According to r2SCAN+rVV10 on r2SCAN geometries, cobalt interstitial in amorphous GeSe (charge -1, Fermi level at mid-gap, mean over cells' lowest sites) (remark: not checked against measurements; a learned potential made the glass; charge or spin leaves the guest in some cells) has a formation energy in the Co-rich limit (bulk Co reference) of -0.06 eV and a solution energy relative to a free Co atom of -4.95 eV.

According to RPBE on rescaled r2SCAN geometries, one P atom captured by the Ta monovacancy in TaN (P-6m2, No. 187) (P next to 2 N, including the vacancy's formation, P taken from PH3 with release of H2, removed Ta referred to the pure element) (remark: not checked against measurements) has a dissolution energy neglecting zero-point vibrations of 4.85 eV and a ΔE_sol (with r2SCAN ZPE correction) of 4.67 eV.

According to r2SCAN+rVV10 on rescaled r2SCAN geometries, interstitial P in Pd (Fm-3m) (most stable site, P next to 6 Pd, P taken from P2 gas) (remark: not checked against measurements; run without spin, though r2SCAN would give the crystal moments) has a dissolution energy neglecting zero-point vibrations of -2.32 eV and a ΔE_sol (with r2SCAN ZPE correction) of -2.27 eV.

At the DFT (r2SCAN) level, a substitutional scandium impurity at the aluminum site (ScAl) in RuAl (Pm-3m, No. 221) (rich limits set by the pure elements or spontaneous vacancies, ignoring other compounds) (remark: not checked against measurements) shows a dissolution energy of Sc from bulk Sc (Ru-rich) of -1.07 eV and a dissolution energy of Sc from bulk Sc (Al-rich) of 0.36 eV.

At the DFT (r2SCAN) level, a substitutional scandium impurity at the silicon site (ScSi) in NbSi2 (P6222, No. 180) (rich limits set by the pure elements or spontaneous vacancies, ignoring other compounds) (remark: not checked against measurements) shows a dissolution energy of Sc from bulk Sc (Nb-rich) of 0.45 eV and a dissolution energy of Sc from bulk Sc (Si-rich) of 1.25 eV.

According to PBEsol on r2SCAN geometries, a substitutional tungsten impurity at the aluminum site (WAl) in NbAl3 (I4/mmm, No. 139) (the lowest of the inequivalent sites, rich limits set by the pure elements or spontaneous vacancies, ignoring other compounds) (remark: not checked against measurements) has a dissolution energy of W from bulk W (Nb-rich) of 1.74 eV and a dissolution energy of W from bulk W (Al-rich) of 2.31 eV.

According to DFT (r2SCAN), Al on Ir's site in IrSi (Pnma) (remark: not checked against measurements) has a dissolution energy of Al with elemental bulk Al and Ir as reference states of 0.43 eV.

According to PBEsol on r2SCAN geometries, a substitutional beryllium impurity at the phosphorus site (BeP) in MoP (P-6m2, No. 187) (remark: not checked against measurements) has a dissolution energy of Be with elemental bulk Be and P as reference states of 1.64 eV.

According to optB86b-vdW on r2SCAN geometries, Os on Al's site in ScAl (Pm-3m) (rich limits set by the pure elements or spontaneous vacancies, ignoring other compounds) (remark: not checked against measurements) has a dissolution energy of Os from bulk Os (Sc-rich) of -1.43 eV and a dissolution energy of Os from bulk Os (Al-rich) of -0.48 eV.

According to DFT (r2SCAN), Ni interstitial in amorphous SiBCN with an H content of 8% (charge +2, Fermi level at mid-gap, mean over cells' lowest sites) (remark: not checked against measurements; the glass is a bond-switching model; the guest binds to a flaw of the glass in some cells; an electronic state is unsure; the glass settled further in some cells) has a formation energy in the Ni-rich limit (bulk Ni reference) of 1.10 eV and a solution energy relative to a free Ni atom of -3.49 eV.

At the DFT (r2SCAN) level, a substitutional palladium impurity at the carbon site (PdC) in Ta2C (P-3m1, No. 164) (rich limits set by the pure elements or spontaneous vacancies, ignoring other compounds) (remark: not checked against measurements) shows a dissolution energy of Pd from bulk Pd (Ta-rich) of 4.94 eV and a dissolution energy of Pd from bulk Pd (C-rich) of 7.13 eV.

According to DFT (r2SCAN), Rh on Al's site in Al (Fm-3m) (remark: not checked against measurements) has a Rh defect formation energy (reference: elemental bulk Rh) of -2.14 eV.